vacuum-separated HfO2 (101) slab containing 4 cation planes and constructed from the non-centrosymmetric orthorhombic structure (space group Pca2_1), polar axis c, 1×2 cell, with 1 × (O²⁻ added on the positive face and O²⁻ taken off on the negative face) per 73 Å² cell
functional: one-shot HSE06 on r²SCAN+rVV10 orbitals and geometries
remark: not checked against measurements; it may have no barrier to the lower form; only metastable; the k-mesh can miss a band edge
electron affinity (from the bulk band edge, polarization's positive face): 1.62 eV
electron affinity (from the bulk band edge, polarization's negative face): 1.65 eV

freestanding (-101)-oriented monoclinic ZrO2 (P21/c) thin film with a thickness of 8 cation layers, bare
functional: HSE06 on r²SCAN+rVV10 geometries
remark: not checked against measurements; the k-mesh can miss a band edge
electron affinity (from the bulk band edge, mean of both faces): 2.12 eV

a free-standing (100) film of 6 cation layers cut from non-polar orthorhombic (Pbcn) Hf0.5Zr0.5O2, indexed on a 4.9 × 5.7 × 5.2 Å cell, Hf and Zr in alternate planes, with 1 H2O taken up on each face per 30 Å² cell
functional: r²SCAN+rVV10
remark: not checked against measurements; sensitive to the arrangement of H; the k-mesh can miss a band edge
electron affinity (from the bulk band edge, mean of both faces): 1.98 eV